{"formula": "(01-12)-oriented Co3 Ni1 Y2 surface", "sg": "R-3m", "case": "terminated by Y over CoNi", "xc": "r²SCAN", "work function [eV]": 2.7}